karelianite (V2O3), (0001) biaxial strain, ε = +1.5%
functional: DFT (PBEsol)
max. atomic spin moment m_s: 1.026 μ_B
energy relative to the unstrained structure: 3.961 meV per atom
⟨σ_∥⟩ (tension positive): 4.634 GPa
experiment: unstrained V2O3 (R-3c): ordered moment = 1.2 μB (for V)

Ba2RuSnO6 in P4/mmm
functional: DFT-LDA
remark: doubtful
max. atomic spin moment m_s: 0.009 μ_B

orthorhombic Cs2Na3CoO4 in Ibam
functional: PBE+U
max. atomic spin moment m_s: 2.930 μ_B

hexagonal ScCo6Sn4Ge2 in P6/mmm
functional: DFT (PBE)
max. atomic spin moment m_s: 0.000 μ_B

monoclinic HfV3O8 in Pm
functional: HSE06 hybrid DFT
max. atomic spin moment m_s: 1.066 μ_B

tetragonal EuPbTi2O6 in I-42m
functional: AM05+U
max. atomic spin moment m_s: 6.710 μ_B

rhombohedral Na4BiFe3O8 in R-3m
functional: PBE+U
max. atomic spin moment m_s: 4.260 μ_B

triclinic Sr2Co2VF12 in P-1
functional: r2SCAN meta-GGA
max. atomic spin moment m_s: 2.790 μ_B

orthorhombic LiFe2Ga3O8 in Pmna
functional: PBE+U
max. atomic spin moment m_s: 4.300 μ_B

orthorhombic CaCrB3O7 in Cmme
functional: r2SCAN meta-GGA
max. atomic spin moment m_s: 2.890 μ_B

rhombohedral GeCr2SiTe6 in R3
functional: r2SCAN+rVV10
max. atomic spin moment m_s: 3.244 μ_B

Cu2CoSnS4 in Fmm2, -1% biaxial strain in the (001) plane
functional: SCAN
max. atomic spin moment m_s: 2.203 μ_B

Ca2VFeO5 in Cc
functional: r2SCAN meta-GGA
max. atomic spin moment m_s: 3.890 μ_B

monoclinic V3MnAs2 in Pm
functional: DFT (PBE)
max. atomic spin moment m_s: 3.120 μ_B

monoclinic LiSrMnF6 in Cc
functional: PBE+U
max. atomic spin moment m_s: 3.820 μ_B

ordered VCl1.5Br1.5, freestanding sheet
functional: DFT (PBE)
max. atomic spin moment m_s: 1.770 μ_B

monoclinic Sr2VAs2O9 in Cc
functional: PBE+U
max. atomic spin moment m_s: 1.060 μ_B

GeCrTe3, freestanding sheet
functional: DFT (PBE)
max. atomic spin moment m_s: 2.791 μ_B

trigonal Sr5FeCr4O14 in P-3m1
functional: PBE+U
max. atomic spin moment m_s: 4.160 μ_B

spinel AlV2O4 in Fd-3m, initial structure: Imma
functional: r2SCAN meta-GGA
remark: not the ground state; doubtful: the cell's symmetry or starting geometry may have kept it from a lower structure
max. atomic spin moment m_s: 2.247 μ_B
ΔE (vs. Fd-3m phase): -0.01 meV per atom

cubic VCl in Fm-3m
functional: AM05
remark: not the ground state
max. atomic spin moment m_s: 3.147 μ_B

monoclinic FeAlN2O8 in C2
functional: B3LYP
max. atomic spin moment m_s: 4.091 μ_B

orthorhombic Ru2Ni3Sn2 in Pnma
functional: DFT (PBE)
max. atomic spin moment m_s: 0.000 μ_B

rhombohedral Rb4Ni7In2 in R-3m
functional: DFT (PBE)
max. atomic spin moment m_s: 0.710 μ_B